[B3LYP-D4/C-PCM] second intermediate in the aqueous cleavage of the Ge-Ge bond of GeH(OH)2-GeH3 (a cluster model of germanium) by HF2⁻, 3 further explicit waters, etchant at 1 mol/L, associative path; at this point: with the bond broken and a new group on the center: Ge-Ge distance (bond to the leaving group) = 4.113 Å, Ge-F distance (new bond) = 1.773 Å, angle between the new bond and the bond to the leaving group = 151 degrees
[B3LYP-D4/C-PCM] second intermediate in the aqueous cleavage of the Ge-Ge bond of GeH2(GeH3)-GeH3 (a cluster model of germanium) by F⁻ with NH4⁺, 3 further explicit waters, etchant at 1 mol/L, its parts already together, direct path with no adduct; at this point: with the bond broken and a new group on the center: Ge-Ge distance (bond to the leaving group) = 5.724 Å
[ωB97X-D3(BJ)] gaseous Ge2, name: digermanium: Ge-Ge distance = 2.332 Å
[B3LYP-D4/C-PCM] second transition state in the aqueous cleavage of the Ge-Ge bond of Ge(GeH3)(OH)2-GeH3 (a cluster model of germanium) by HF with acetic acid, 3 further explicit waters, etchant at 1 mol/L, its parts already together, associative path; at this point: Ge-Ge breaks and H transfer: Ge-Ge distance (bond to the leaving group) = 3.621 Å, magnitude of the imaginary frequency = 30 cm-1
[B3LYP-D4/C-PCM] the third transition state in the aqueous cleavage of the Ge-Ge bond of Ge(GeH3)(OH)2-GeH3 (a cluster model of germanium) by water, 3 further explicit waters, in pure water, associative path; at this point: 2 H transfers: Ge-Ge distance (bond to the leaving group) = 4.191 Å, magnitude of the imaginary frequency = 185 cm-1
[B3LYP-D4/C-PCM] first intermediate in the aqueous cleavage of the Ge-Ge bond of GeH(GeH3)F-GeH3 (a cluster model of germanium) by HF, 3 further explicit waters, etchant at 1 mol/L, associative path; at this point: adduct: Ge-Ge distance (bond to the leaving group) = 2.436 Å
[B3LYP-D4/C-PCM] first intermediate in the aqueous cleavage of the Ge-Ge bond of Ge(OGeH3)3-GeH3 (a cluster model of germanium under its native oxide) by OH⁻, 3 further explicit waters, etchant at 1 mol/L, associative path; at this point: adduct: Ge-Ge distance (bond to the leaving group) = 2.448 Å
[B3LYP-D4/C-PCM] first transition state in the aqueous cleavage of the Ge-Ge bond of Ge(GeH3)(OH)2-GeH3 (a cluster model of germanium) by HF with acetic acid, 3 further explicit waters, etchant at 1 mol/L, its parts already together, associative path; at this point: Ge-F forms and 2 H transfers: Ge-Ge distance (bond to the leaving group) = 2.441 Å, magnitude of the imaginary frequency = 588 cm-1, Ge-F distance (forming bond) = 2.889 Å, angle between the forming bond and the bond to the leaving group = 73 degrees
[B3LYP-D4/C-PCM] second transition state in the aqueous cleavage of the Ge-Ge bond of Ge(GeH3)(OH)2-GeH3 (a cluster model of germanium) by F⁻ with NH4⁺, 3 further explicit waters, etchant at 1 mol/L, its parts already together, associative path; at this point: Ge-Ge breaks: Ge-Ge distance (bond to the leaving group) = 3.447 Å, magnitude of the imaginary frequency = 66 cm-1
[B3LYP-D4/C-PCM] the intermediate in the aqueous oxidation of the Ge-Ge bond of Ge(OH)3-GeH3 (a cluster model of germanium) by H2O2, 3 further explicit waters, etchant at 1 mol/L, multistep oxidation; at this point: adduct: Ge-Ge distance (bond to the leaving group) = 2.446 Å
[B3LYP-D4/C-PCM] second transition state in the aqueous cleavage of the Ge-Ge bond of GeH(GeH3)F-GeH3 (a cluster model of germanium) by water, 3 further explicit waters, in pure water, associative path; at this point: Ge-Ge breaks and H transfer: Ge-Ge distance (bond to the leaving group) = 3.365 Å, magnitude of the imaginary frequency = 323 cm-1
[B3LYP-D4/C-PCM] aqueous Ge(GeH3)2(OH)-GeH3, before any attack on the bond shown by the dash: Ge-Ge distance (bond to the leaving group) = 2.448 Å